gallium mononitride (GaN), fluorine replacing nitrogen complexed with aluminum replacing gallium (F_N–Al_Ga), charge state 0 / r²SCAN / Bader charge of Ga (one atom 3.8 Å from the defect's centre) 1.61 e / Bader charge of N (one atom 3.9 Å from the defect's centre) -1.61 e / Bader charge of N (one atom 4.4 Å from the defect's centre) -1.60 e / Bader charge of N (one atom 4.6 Å from the defect's centre) -1.61 e / Bader charge of N (one atom 4.7 Å from the defect's centre) -1.61 e
IrO2 (P42/mnm), Ga on O's site / r²SCAN / Bader charge of Ga 1.31 e / magnetic moment of Ga 0 μB / relaxation volume 8.8 Å³ / shortest Ga-O distance 1.90 Å / shortest Ga-Ir distance 2.33 Å
zinc-blende GaP (F-43m), Te on P's site next to a vacancy of P, charge +2 / r²SCAN / Bader charge of Ga (one atom 1.5 Å from the defect's centre) 0.43 e / Bader charge of P (mean over 2 atoms 3.3 Å from the defect's centre) -0.80 e / Bader charge of Ga (mean over 4 atoms 3.3 Å from the defect's centre) 0.74 e / Bader charge of P (mean over 2 atoms 3.4 Å from the defect's centre) -0.78 e / Bader charge of Ga (one atom 3.7 Å from the defect's centre) 0.59 e / Bader charge of Ga (one atom 4.4 Å from the defect's centre) 0.76 e
titanium(III) nitride (TiN) (Fm-3m), Ga_i migration / r²SCAN / Bader charge of Ga (at the transition state) 1.11 e / magnetic moment of Ga (at the transition state) 0 μB / relaxation volume (at the transition state) 22.4 Å³ / shortest Ga-N distance (at the transition state) 1.79 Å / shortest Ga-Ti distance (at the transition state) 2.13 Å